rhombohedral CoAgSn6 in No. 148 | SevenNet-0 (machine-learned potential) | B_0: 61 GPa
BaLi2SiS3Se in P1 | MACE-MPA-0 (machine-learned potential) | B_0: 42 GPa
cubic Fe11Si5 in No. 221 | MACE-MPA-0 (machine-learned potential) | B_0: 210 GPa
tetragonal Ca2ZrPt7P3 in No. 119 | SevenNet-l3i5 (machine-learned potential) | B_0: 149 GPa
HfZr2S2Se4 in P3m1 | r2SCAN+D3(BJ) | B_0: 36 GPa
CrP2 in P-6m2 | DFT (PBEsol) | B_0: 149 GPa
hexagonal Sr2NiCuP2 in No. 187 | HISS | B_0: 78 GPa
tetragonal Cs3MnCl5 in No. 140 | HISS | B_0: 12 GPa
trigonal Y2S2Te in No. 164 | r2SCAN meta-GGA | B_0: 66 GPa
TaNi3 in P63/mmc | SevenNet-0 (machine-learned potential) | B_0: 230 GPa
tetragonal CdAt2 in No. 122 | PET-MAD-S 1.6 (machine-learned potential) (remark: doubtful: it relaxed to a cell whose proportions differ from the given one's by over 8%) | B_0: 13 GPa
1T-TaSe2 | BEEF-vdW | B_0: 20 GPa; vs measured: TaSe2 (phase not stated): bulk modulus = 44 GPa
MgCdSe2 in P-3m1 | r2SCAN meta-GGA | B_0: 67 GPa
cubic ordered MnSe0.75S0.25 in No. 215 | DFT (PBEsol) (remark: not the ground state) | B_0: 37 GPa
tetragonal ErSb2O4Cl in No. 123 | MACE-MPA-0 (machine-learned potential) | B_0: 89 GPa
rhombohedral ordered Mg0.5Hg0.5S0.75Se0.25 in No. 160 | DFT (PBEsol) | B_0: 56 GPa